Ti<sub>3</sub>Si<sub>2</sub>O [C2/m]; HSE12s; near-Fermi-level density of states (DOS, window half-width ≈ 0.4 eV): 0.394 states/eV per atom
CeOBiS2 [P4/nmm]; rev-vdW-DF2; calculated energy gap: 0.00 eV
ordered In<sub>0.75</sub>Ga<sub>0.25</sub>Se<sub>0.75</sub>S<sub>0.25</sub> [Cm], -1% biaxial strain in the (100) plane; DFT (LDA); electron effective mass m*: 0.12 m_e
ordered PtS<sub>1.6</sub>Se<sub>0.4</sub> [P-3m1], at 2 GPa; HSE06+D3; calculated minimum direct energy gap: 1.256 eV